First-principles data

Q: What does r²SCAN give for a (100)-oriented film of BaNiO2 (about 14 Å thick, with S for the outermost O)?
A: The DOS near E$_F$ (about ±0.2 eV) is 0.191 states/eV per atom, the electron spin polarization in an energy window around E$_F$ is 33.46 % and the maximum local spin moment is 0.200 μ_B.

Q: What does LDA give for the (0 0 1) Ni$_4$YAs$_2$ surface (P4$_2$/mnm) (slab thickness = 3.7 Å)?
A: The DOS near E$_F$ (about ±0.2 eV) is 0.873 states/eV per atom.

Q: What does PBEsol give for Sn$_6$PdBa$_2$ (P-3m1)?
A: The DOS near E$_F$ (about ±0.2 eV) is 0.405 states/eV per atom, the arithmetic mean of the Voigt and Reuss shear moduli is 25.53 GPa, the Young's modulus (Voigt–Reuss–Hill average) is 64.19 GPa, the C11 is 70.40 GPa, the C12 is 21.88 GPa and the C13 is 31.80 GPa.

Task: estimate the PBEsol result for the (0 1 0) AlBa$_2$ surface (C2/m) (slab thickness = 6.8 Å).
Answer: DOS near E$_F$ (about ±0.2 eV) 1.331 states/eV per atom

Q: What does r²SCAN give for the (110) surface of Ba2LaAu (P4mm) (13.8 Å film)?
A: The DOS near E$_F$ (about ±0.2 eV) is 1.341 states/eV per atom.

Task: estimate the r²SCAN result for the (010) surface of BaPd2SnSb (P21/m) (7.0 Å film).
Answer: DOS near E$_F$ (about ±0.2 eV) 0.590 states/eV per atom

Q: What does PBEsol give for a slab cut parallel to the (001) plane of SnZr$_3$ (approximately 10 Å thick, with Al on the outermost Sn sites)?
A: The DOS near E$_F$ (about ±0.2 eV) is 1.343 states/eV per atom.

Q: What does HISS give for the (1 0 0) Ir$_2$SrGe$_2$ surface (I4/mmm) (slab thickness = 8.4 Å)?
A: The DOS near E$_F$ (about ±0.2 eV) is 0.252 states/eV per atom.

Q: What does r²SCAN give for the (1 0 0) Sc$_4$AsS$_3$ surface (I4/mmm) (slab thickness = 10.4 Å)?
A: The DOS near E$_F$ (about ±0.2 eV) is 0.582 states/eV per atom.

Q: What does r2SCAN+rVV10 give for the (0 1 0) Al$_2$InNiIr$_2$Ti$_3$ surface (Amm2) (slab thickness = 12.5 Å)?
A: The DOS near E$_F$ (about ±0.2 eV) is 0.736 states/eV per atom.

Task: estimate the vdW-DF3-opt2 result for PbPdLa (P-62m).
Answer: DOS near E$_F$ (about ±0.2 eV) 0.370 states/eV per atom

Q: What does r2SCAN+D3(BJ)-ATM give for the (110) surface of Mg5Pd4Sn (P4/mmm) (8.8 Å film)?
A: The DOS near E$_F$ (about ±0.2 eV) is 0.354 states/eV per atom.

Q: What does HISS give for the (1 1 0) CuTiHf surface (P4/nmm) (slab thickness = 10.8 Å)?
A: The DOS near E$_F$ (about ±0.2 eV) is 0.670 states/eV per atom.

Task: estimate the PBEsol result for the (1 1 0) Zn$_2$NiCo surface (Fm-3m) (slab thickness = 8.0 Å).
Answer: DOS near E$_F$ (about ±0.2 eV) 1.015 states/eV per atom, electron spin polarization in an energy window around E$_F$ -38.03 % and maximum local spin moment 1.077 μ_B

Task: estimate the v2-sregTM result for the (11-20) Pt$_3$TiSi$_6$ surface (P3m1) (slab thickness = 5.7 Å).
Answer: DOS near E$_F$ (about ±0.2 eV) 0.435 states/eV per atom

Task: estimate the HISS result for GaZn$_2$Ag (P4/mmm).
Answer: DOS near E$_F$ (about ±0.2 eV) 0.216 states/eV per atom

Task: estimate the HSEsol result for the (1 1 0) NiMnN$_2$ surface (I-42d) (slab thickness = 6.0 Å).
Answer: DOS near E$_F$ (about ±0.2 eV) 0.190 states/eV per atom

Q: What does HSE06 give for Ti$_2$MgC (P6$_3$/mmc)?
A: The DOS near E$_F$ (about ±0.2 eV) is 0.452 states/eV per atom.

Q: What does r²SCAN give for the (0 1 0) Nb$_2$ScB$_4$ surface (Immm) (slab thickness = 8.4 Å)?
A: The DOS near E$_F$ (about ±0.2 eV) is 0.602 states/eV per atom.

Q: What does HSE06 give for the (10-10) In$_3$CuPd$_2$La$_3$ surface (P-62m) (slab thickness = 6.6 Å)?
A: The DOS near E$_F$ (about ±0.2 eV) is 0.572 states/eV per atom.

Q: What does HSE06 give for a (110) film of Sc4Ru3Si (about 9 Å thick (on the ordered crystal's own axes), with Os for the outermost Ru)?
A: The DOS near E$_F$ (about ±0.2 eV) is 0.565 states/eV per atom.

Task: estimate the PBEsol result for the (0 1 0) CrNb$_5$ surface (Cmmm) (slab thickness = 13.4 Å).
Answer: DOS near E$_F$ (about ±0.2 eV) 1.193 states/eV per atom

Q: What does TASK give for the (1 0 0) WZr$_2$Ge$_2$ surface (P4/mbm) (slab thickness = 13.6 Å)?
A: The DOS near E$_F$ (about ±0.2 eV) is 0.532 states/eV per atom.

Q: What does SCAN+rVV10 give for AgPtY$_2$ (P4/mmm) (remark: doubtful)?
A: The DOS near E$_F$ (about ±0.2 eV) is 0.591 states/eV per atom.